Simulation summary

## Mg2ZnCdSSe3 (Cm), 1 + 1 superlattice
GGA-PBEsol results
mean atomic volume: 25 A^3/atom

## Nb2Co2Ga (P4/mbm)
GGA-PBEsol results
mean atomic volume: 14 A^3/atom

## Mg4ZnSiAl4 (Pmma), 2 + 2 superlattice
GGA-PBEsol results
remark: doubtful: the k-mesh, or the interpolation on it, may be too coarse
lattice parameter a: 4.380 Å
b-axis lattice constant: 2.948 Å
unit-cell edge length c: 27.84 Å

## Ti2Fe3Pt3 (Pmmm)
r²SCAN results
remark: doubtful: it includes the strain energy of another functional's geometry
enthalpy of formation: -0.6 eV atom⁻¹

## ordered Ba0.5Sr0.5S3 (C2), superlattice with a 1 + 1 repeat
r²SCAN results
mean atomic volume: 27 A^3/atom

## MnCoSi (P63/mmc)
HSE results
remark: doubtful: it includes the strain energy of another functional's geometry
enthalpy of formation: -0.2 eV atom⁻¹

## TiO (P-62m)
DFT-LDA results
electronic density of states near the Fermi level (within about 0.4 eV): 0.298 states/eV per atom

## CsMnBr3 (P63/mmc)
SOGGA results
remark: not the ground state
enthalpy of formation: -1.3 eV atom⁻¹

## ordered CoSi0.5Ge0.5 (Pm), superlattice with a 4 + 4 repeat
GGA-PBEsol results
mean atomic volume: 12 A^3/atom

## YLuNi4Sb2 (P-6m2), superlattice with a 1 + 1 repeat
r²SCAN results
calculated density: 9.018 g/cm3
average distance from each atom to its closest neighbor: 2.636 Å
lattice parameter a: 4.256 Å
unit-cell edge length c: 8.710 Å
average nearest-neighbor distance around Y (CN = 14): 3.070 Å
average nearest-neighbor distance around Lu (CN = 14): 3.018 Å

## AlSb (P63/mmc)
r²SCAN results
computed bandgap energy: 0.0 eV
measured: AlSb (zincblende, F-43m): band gap 1.63 eV

## Na2RhSbSe4 (P21/m), 2 + 2 superlattice
BEEF-vdW results
mean atomic volume: 24 A^3/atom